1. C1 Sn2 Zr2 (No. 194): r²SCAN ρ 7.24 g/cm³, cohesive energy 5.75 eV/atom, electronic density of states at the Fermi level N(EF) 0.249 per eV per atom